DFT results

SrPt3Si2 [P63/mmc], (10-10) surface, 7.2 Å film | GGA-PBEsol | surface formation energy 1.60 J/m²
MnIrCl6 [C2, no. 5] | rev-vdW-DF2 | largest atomic spin magnetic moment 3.793 Bohr magnetons